Computed values

[r²SCAN with spin–orbit coupling] CsAgBeF4 (P21/m): magnitude of the valence-band spin splitting = 0.00 meV, spin-splitting coefficient αVB = 0.00 eV Å, conduction band spin-splitting energy = 0.00 meV, conduction-band spin-splitting constant α = 0.00 eV Å
[r²SCAN+rVV10] SrSiAs2 (I-42d): distance between the nearest silicon and arsenic atoms = 2.34 Å, distance between the nearest strontium and arsenic atoms = 3.13 Å
[r²SCAN] Ti5Fe4Ni (P4/mmm): single-crystal elastic constant C11 = 230 GPa, single-crystal elastic constant C12 = 51.3 GPa, single-crystal elastic constant C13 = 75.9 GPa, single-crystal elastic constant C33 = 268 GPa, single-crystal elastic constant C44 = 70.6 GPa, single-crystal elastic constant C66 = 67.4 GPa
[r²SCAN] Mg5Al (P-62m): volume-normalised absorption cross-section of a small spherical particle in water over 400–700 nm = 4.6 μm²/μm³, volume-normalised absorption cross-section of a small spherical particle in water over 700–1350 nm = 1.2 μm²/μm³
[HSE] Na2Mn3Br6Cl2 (R-3m): size of the largest magnetic moment inside any manganese atomic sphere = 4.53 Bohr magnetons
[r²SCAN+rVV10] CsYCdI6 (P312): energy above the convex hull = 55 meV atom⁻¹, energy of cohesion = 3.01 eV per atom, mass density = 4.16 g/cc, ΔEf with SOC = -1.304 eV per atom
[r²SCAN] LaCu2ZnAl (I-4m2) (remark: elastically unstable): single-crystal elastic constant C11 = 119 GPa, single-crystal elastic constant C12 = 55.3 GPa, single-crystal elastic constant C13 = 80.1 GPa, single-crystal elastic constant C33 = 100 GPa, single-crystal elastic constant C44 = 40.7 GPa, single-crystal elastic constant C66 = -5.9 GPa
[r²SCAN] WPd4Pt (P2/m): reflectivity (450 nm) = 67 %, reflectivity (550 nm) = 67 %, reflectivity (633 nm) = 68 %, reflectivity (650 nm) = 68 %
[r²SCAN] Rh3ZnC (Pm-3m): real permittivity ε′ at 633 nm = -4.0, imaginary permittivity ε″ at 633 nm = 36
[r²SCAN] Ca4Pt2Cu (R-3m): unscreened free-carrier plasma energy ħω_p = 3.40 eV, smallest eigenvalue of the unscreened plasma frequency tensor = 3.26 eV, energy of the lowest-lying plasmon = 10.03 eV, LSPR quality factor −ε′/ε″ (λ = 633 nm) = 0.17, opaque-surface solar absorptance α_sol = 41 %, luminous transmittance T_lum for a 10 nm thin film = 34 %
[r²SCAN] CrRu3 (Pmm2): N_3d(EF) of Cr in states/(eV·Cr atom) = 0.71, N_4d(EF) of Ru in states/(eV·Ru atom) = 0.86
[r²SCAN+rVV10] C12H10N2O3 (P-1): m*_DOS (electrons) = 10 m₀, electron effective density of states (Nc) at room temperature = 8e+20 cm⁻³, splitting between the lowest and second-lowest conduction bands = 0.05 eV, valence-band hole effective mass = 3.6 m₀, hole DOS mass mdh = 3.8 m₀, VB effective density of states at room temperature = 1.9e+20 cm⁻³
[r²SCAN+rVV10 shifted to the HSE06 gap] C14H16F3NO2 (P-1): refractive index n (λ → ∞) = 1.66, electronic contribution to the dielectric constant = 2.75, index of refraction at 589 nm = 1.68, long-wavelength Δn = 0.138, 589 nm birefringence = 0.154, νd = 34
[r²SCAN] KSrVO4 (P212121): mean net atomic charge of K from Bader analysis = 0.85 e, mean net atomic charge of Sr from Bader analysis = 1.66 e, mean net atomic charge of V from Bader analysis = 2.21 e, mean net atomic charge of O from Bader analysis = -1.18 e
[r²SCAN] Nb2AuN (Cmcm): Drude plasma frequency = 3.79 eV, square root of the mean-square Fermi velocity = 4.03 ×10⁵ m/s, ρ0λ product = 14.8 ×10⁻¹⁶ Ω m², lowest free-carrier plasma energy = 2.11 eV, maximum Drude plasma frequency = 4.59 eV, ρ0λ along the best axis = 10.2 ×10⁻¹⁶ Ω m²
[r²SCAN] Mg3Pd2In9 (Immm): 4d-projected electron count per Pd site in the occupied bands = 9.4, DOS-weighted average of E − EF over occupied Pd 4d states = -3.39 eV, 5s-projected electron count per In site in the occupied bands = 1.1, DOS-weighted average of E − EF over occupied In 5s states = -5.89 eV, 5p-projected electron count per In site in the occupied bands = 2.3, DOS-weighted average of E − EF over occupied In 5p states = -3.37 eV